A 2D form of ordered Mg0.5Cd0.5Cl2 (+0.75% biaxial strain in its plane) was studied in PBEsol, where its valence band maximum below the vacuum level equals 7.92 eV.
Within PBE, a 2D form of RuNiCl6 is found to have a valence band maximum below the vacuum level of 6.26 eV.
A 2D form of SbInSeTe2 was studied in PBE (remark: doubtful), where its valence band maximum below the vacuum level equals 4.92 eV.
Within HSE06@PBE, a 2D form of germanium monoselenide (GeSe) is found to have a valence band maximum below the vacuum level of 4.36 eV.
Within PBEsol, a 2D form of ordered W0.5Mo0.5SSe (+0.8% biaxial strain in its plane) is found to have a valence band maximum below the vacuum level of 5.55 eV.
Within PBE, a 2D form of lead monoxide (PbO) is found to have a valence band maximum below the vacuum level of 4.51 eV.
A 2D form of ZrSSe was studied in HSE06 (remark: doubtful), where its valence band maximum below the vacuum level equals 6.41 eV.
A 2D form of ordered Hg0.5Zn0.5Cl2 was studied in PBE+D3, where its valence band maximum below the vacuum level equals 7.43 eV.
Within PBE, a 2D form of ordered ZnSe0.75Te0.25 (remark: doubtful) is found to have a valence band maximum below the vacuum level of 5.41 eV.
A sheet of Tl2O was studied in r2SCAN, where its valence band maximum below the vacuum level equals 5.01 eV.
A sheet of Al3P2N was studied in PBE, where its valence band maximum below the vacuum level equals 4.71 eV.
Within PBEsol, a 2D form of In6TeS5 (-1.5% uniaxial strain along a shortest lattice vector) (remark: doubtful) is found to have a valence band maximum below the vacuum level of 6.34 eV.